Q: What does DFT-HSE06 give for neutral V_Rb (site 3 of 3) in BiRb₃F₆ [R3] (30-atom host supercell, chemical potentials taken from the elemental phases)?
A: The formation energy is 4.71 eV.

Task: estimate the DFT-r2SCAN result for neutral Oᵢ in PNO [I2₁2₁2₁] (48-atom host supercell, chemical potentials taken from the elemental phases).
Answer: formation energy 1.41 eV

Q: What does DFT-r2SCAN give for a neutral Pd vacancy in PdAg3 [P63/mmc] (24-atom cell, Pd-rich)?
A: The formation energy is 1.03 eV.

Q: What does optB88-vdW give for neutral V_Zn (site 7 of 7) in Zn₇HgSeTe₇ [Pm] (32-atom host supercell, chemical potentials taken from the elemental phases) (remark: doubtful: it includes the strain energy of another functional's geometry)?
A: The formation energy is 1.50 eV.